Mo(110) surface with a 1/2 ML (2×1) oxygen overlayer in threefold sites, C atom (bonded to 3 H and C; C-C 1.53 Å; one of 3 alike) of intact adsorbed Hf(NEtMe)4, adsorbate coverage of 0.55 per nm² by r2SCAN ΔSCF on r2SCAN+rVV10 geometries (remark: not checked against measurements; at best metastable, as a reacted form is lower) → core-level C 1s binding-energy shift (relative to C bonded to 3 H and C in gaseous Hf(NEtMe)4, after adding the adsorbate-free surface's work function) -0.43 eV, initial-state part of the C 1s shift (relative to C bonded to 3 H and C in gaseous Hf(NEtMe)4, after adding the adsorbate-free surface's work function) 1.07 eV, final-state (screening) part of the C 1s shift (relative to C bonded to 3 H and C in gaseous Hf(NEtMe)4, after adding the adsorbate-free surface's work function) -1.50 eV
aminated monoclinic HfO2(001) with 3.8 × 10¹⁴ cm⁻² bridging NH2 and 3.8 × 10¹⁴ cm⁻² bridging OH, C atom (in C8H25N4Sn; bonded to 3 H and N; 1.8 Å above the adsorbate-free surface's top heavy atom; one of 2 alike) of reacted Sn(NMe2)4 (turned into C8H25N4Sn (with H from the slab, on Hf and N)), adsorbate coverage of 0.95 per nm² by HSE06 ΔSCF on r2SCAN+rVV10 geometries (remark: not checked against measurements; the surface is metastable, as it has a lower form; other products may be lower) → C 1s core-level shift relative to C bonded to 3 H and N in gas-phase Sn(NMe2)4 -0.50 eV
4H-SiC with SiO2 films on its polar faces, C atom (bonded to 1 C at 1.31 Å and 2 Si at 1.83 Å; bonded to the added C; 6.0 Å into the 4H-SiC from the interface at the Si face (0001) of 4H-SiC) at interstitial C (charge +1; spin moment 1 μB; 6.8 Å into the 4H-SiC from the interface at the Si face (0001) of 4H-SiC) in a stack by r2SCAN ΔSCF on HSE06 geometries (remark: atoms' shifts narrowly missed their lab check; one small model of the interface; the mean of any spin-split line) → C 1s core-level shift (CLS) referenced to the same atom in the defect-free cell 0.83 eV
amorphous InGaZnO4 bearing 6.9 OH groups per square nanometer, C atom (bonded to 3 H and N; one of 2 alike) of intact adsorbed (3-dimethylaminopropyl)dimethylindium, adsorbate coverage of 0.86 per nm² by PBEsol ΔSCF on r2SCAN+rVV10 geometries (remark: not checked against measurements; one small patch, and a learned potential made the glass; the surface is metastable, as it has a lower form; partly dissociated, with a bond stretched by over 18%; a bond of the surface opens) → core-level C 1s binding-energy shift (relative to C bonded to 3 H and N in gaseous InMe2(dmp)) -1.32 eV
h-BN, pair made of C at the N position and antisite B on the N sublattice, at the measured lattice, charge -1, atom: C with 3 B at 1.49 to 1.51 Å, part of the defect by HSE06 ΔSCF on r2SCAN geometries (remark: such values missed their lab check) → C 1s XPS chemical shift vs. C on the N site (q = -1) 0.75 eV
clean β-Si3N4(0001) slab, C atom (bonded to 3 H and C; one of 4 alike) of intact adsorbed Hf(NEtMe)4, adsorbate coverage of 0.67 per nm² by HSE06 ΔSCF on r2SCAN+rVV10 geometries (remark: not checked against measurements; the surface is metastable, as it has a lower form; partly dissociated, with a bond stretched by over 18%) → C 1s XPS chemical shift with respect to C bonded to 3 H and one C in gaseous tetrakis(ethylmethylamido)hafnium 0.33 eV
dried amorphous SiO2, with strained, exposed Si and 1.4 free OH per nm², C atom (bonded to 3 H and Hf, and to Si of the surface) of intact adsorbed HfCp2Me2, coverage 0.69 per nm² by PBEsol ΔSCF on r2SCAN+rVV10 geometries (remark: not checked against measurements; one small patch, and a learned potential made the glass; the surface is metastable, as it has a lower form; partly dissociated, with a bond stretched by over 18%; at best metastable, as a reacted form is lower) → core-level C 1s binding-energy shift (relative to C bonded to 3 H and Hf in gaseous HfCp2Me2) 2.48 eV
bare Ir(111), C atom (bonded to 3 C, and to Ir of the surface) of intact adsorbed (1,3-cyclohexadiene)(methylcyclopentadienyl)iridium, coverage 0.98 per nm² by PBEsol ΔSCF on r2SCAN+rVV10 geometries (remark: not checked against measurements; partly dissociated, with a bond stretched by over 18%) → core-level C 1s binding-energy shift (relative to C bonded to 3 C and Ir in gaseous Ir(MeCp)(chd), after adding the adsorbate-free surface's work function) -0.67 eV